Simulation summary

Calculations on an extra O atom in amorphous W50Si20N30 (in one cell, at the most stable site, with nearby atoms W 1.94, W 1.96, W 2.01 Å away, without zero-point energy) with RPBE on rescaled r2SCAN geometries (remark: not checked against measurements; a learned potential made the glass) yield an absorption energy per atom at the most stable site relative to triplet-state O2 gas of -2.30 eV.